DFT results

Crystal; Symmetry; Case; Functional; Remark; ω_max(Γ) [cm⁻¹]
rhombohedral Ni2Pt3Mn2; R3m; -; MACE-MPA-0 (machine-learned potential); without LO-TO splitting; 244
GeSeTe; -; 2D slab; SevenNet-0 (machine-learned potential); without LO-TO splitting; 216